monoclinic Ti₂Hf (C2/m) / PET-OMat-S (machine-learned potential) / formation energy 0.04 eV/atom
cubic NbTa (Pm3̄m), (110) surface, 11.6 Å thick / DFT-PBEsol / density of states within about 0.2 eV of the Fermi level 1.349 states/eV per atom
TaMoS3Se (P3m1), neutral Mo-on-Ta antisite, 24-atom cell / DFT-r2SCAN (remark: doubtful) / density of states within about 0.4 eV of the Fermi level 0.275 states/eV per atom
cubic Nb₃Ta (Fm3̄m), (110) surface, 7.0 Å thick / DFT-PBE / work function 4.64 eV